Simulation summary

Formula, Space group, System, experiment, Theory, Remark, Result
RbGeBr3, Pna21, -, RbGeBr3 (perovskite): band gap 2.74 eV, G0W0 with the Bethe-Salpeter equation (from r2SCAN), -, calculated E_g^opt (G0W0+BSE) 3.17 eV; lowest direct excitonic transition energy from G₀W₀ and the Bethe–Salpeter equation 3.17 eV; calculated E_b of the optical-gap exciton 0.31 eV
(20-1) ordered CdPbSb1.5P0.5 surface, C2, -, -, r2SCAN+rVV10, perhaps lowered by a distortion, surface energy per unit area 0.50 J/m2
BaTaO3, Pm-3m, -, -, DFT (r2SCAN), -, mean atomic volume 13.7 A^3/atom
Rb2Mg3H8, C2/m, -, -, "the RPA on a reaction (on r2SCAN's orbitals, with some energies from r2SCAN)", from its rivals, average energy to remove all H2 in the random phase approximation 1.09 eV per molecule
Ag3F5, P21/m, -, -, DFT (r2SCAN), -, mean atomic volume 14.2 A^3/atom
SrTi(BO3)2, R-3, -, -, DFT (r2SCAN), -, r2SCAN electronic dielectric constant 3.72
YTi4N6, C2, "double counting: fixed, bands: pbesol, kelvin: 600", -, "PBEsol+DMFT at 600 K with a fixed double counting, paramagnetic", -, "DMFT gap in the paramagnetic phase 0.0 eV; DMFT quasiparticle mass enhancement m*/m_b 1.11; Sommerfeld constant per formula unit calculated within DMFT 5.9 mJ/(mol K²); DMFT long-time local moment along one axis in the paramagnetic state, maximum over sites 0.06 μB; largest single-axis instantaneous local moment from dynamical mean-field theory 1.38 μB"
Na2CuP2O7, C2/c, -, -, r2SCAN+U, -, formation enthalpy -2.26 eV atom⁻¹
Al2SeS2, Cc, -, -, r2SCAN+rVV10, -, mean atomic volume 22.4 A^3/atom
K2CuP, Cmcm, -, -, r2SCAN+rVV10, -, calculated band gap 1.29 eV
ScCo3GeC, P6/mmm, -, -, DFT (r2SCAN), -, modulus of rigidity (G) 107.3 GPa; modulus of elasticity 275 GPa
NiAs-type IrSn, P63/mmc, -, -, DFT (r2SCAN), -, calculated density 13.30 g cm⁻³; formation energy with respect to competing phases -20 meV atom⁻¹; cohesion energy 5.45 eV atom⁻¹; density of states at the Fermi level 0.37 per eV per atom